Calculations on the neutral point defect V_Pd in Y4Rh3Pd (space group No. 123) (32-atom simulation cell, with respect to the elemental phases) with DFT (PBEsol) yield a formation energy of 1.72 eV.
Calculations on the neutral point defect Al_As in InAl4AsSb4 (space group No. 160) (70-atom simulation cell, with respect to the elemental phases) with DFT (r2SCAN) (remark: doubtful) yield a formation energy of 2.72 eV.
Calculations on the neutral point defect B_i in Nb7Au (space group No. 123) (Au-rich case, periodic cell with 32 atoms) with r2SCAN+rVV10 yield a formation energy of 0.57 eV.
With hybrid DFT (HSE06), we obtain for the neutral point defect Zn_Zr in ZrZn3 (space group No. 221) (Zr-rich case, periodic cell with 32 atoms) (remark: doubtful: it includes the strain energy of another functional's geometry) a formation energy of 1.97 eV.